DFT results

Calculations on the [011]-oriented step edge on the (100) face of Al [Fm-3m] (vicinal model: unreconstructed (3 -1 1), single-height steps, terrace width = 4.3 Å) with RPBE on rescaled PBEsol geometries (remark: the same calculation in r2SCAN+rVV10 missed its lab check; not converged with the slab's thickness or the k-mesh) yield a formation energy per step-edge period of 93 meV and a step formation energy β per unit length of 32.5 meV/Å.